V-Fe-Al compound V₂Fe₃Al, slab model of the (101) surface, slab thickness ca. 11 Å, Miller indices {310} in the underlying cubic lattice, Co substitution at the outermost Fe positions
functional: PBEsol+DMFT
largest persistent d-electron local moment in the paramagnet: 0.411 Bohr magnetons
largest instantaneous d-shell magnetic moment: 1.954 Bohr magnetons
quasiparticle mass renormalisation: 1.512

NbW₃S₈ (niobium tungsten sulfide) [R3̄m]
functional: PBEsol+DMFT
largest persistent d-electron local moment in the paramagnet: 0.054 Bohr magnetons
largest instantaneous d-shell magnetic moment: 1.676 Bohr magnetons
quasiparticle mass renormalisation: 1.012